Calculated properties

At the r²SCAN level, Ag at the Σ13 (320)[001] symmetric tilt grain boundary in fcc Cu (one solute atom per 0.69 nm²) (remark: not checked against measurements) shows a surface segregation energy from a substitutional site in bulk Cu, solute at its most stable site on either fracture surface (negative if bound) of -0.85 eV.
At the r²SCAN level, titanium at the coincidence-lattice interface of copper (111) with the nitrogen-terminated (0001) face of WC-type TaN (one solute atom per 0.66 nm², matched at 4:3 surface cells, rotated by 30°, TaN strained by -0.6% and -0.6%) (remark: not checked against measurements; an idealized interface, with no sites tried inside the TaN; the two sides sheared, so it depends on the coverage; the fracture surfaces are metastable) shows a surface segregation energy, substitutional solute in bulk Cu to the TaN fracture surface, negative if bound of -4.19 eV.